Formula	Symmetry	Theory	Compression modulus [GPa]
IrCu2Al4	Cmmm	HSE	143